rhombohedral ZrTi5WN7 (R3m, #160) by DFT (PBEsol) → heat of formation -1.64 eV atom⁻¹
rhombohedral Mn17La2 (R-3m, #166) by DFT (PBEsol) (remark: doubtful) → heat of formation 0.07 eV atom⁻¹
rhombohedral AlCd3ScO6 (R3m, #160) by MACE-MPA-0 (machine-learned potential) → heat of formation -2.11 eV atom⁻¹
monoclinic InAgCoSb (P2/m, #10) by DFT-LDA (remark: doubtful: it includes the strain energy of another functional's geometry) → heat of formation 0.16 eV atom⁻¹